Simulation summary

[r2SCAN+rVV10] (100)-oriented Si₀.₅Ge₀.₅ with a 2×1 surface whose dimer atoms each carry one H, etch step (*Si)GeH3 → *SiH + GeH2(g) (GeH2 leaving; once the site has reacted with 2 H2), 1.22 nm² cell, at the germanium atom that initially has bonds of 1.53, 1.53 and 1.54 Å to hydrogen and 2.40 Å to silicon and loses the 1.53 and 2.40 Å bonds (remark: one random arrangement of the alloy; the saddle covers only part of the step): Si-H distance at the transition state (a bond that the reaction forms) = 1.85 Å, germanium–hydrogen separation in the transition state for the bond that breaks = 1.72 angstrom, germanium–silicon separation in the transition state for the bond that breaks = 2.43 angstrom, lower bound on the wavenumber of the unstable (imaginary) mode at the TS = 387 cm-1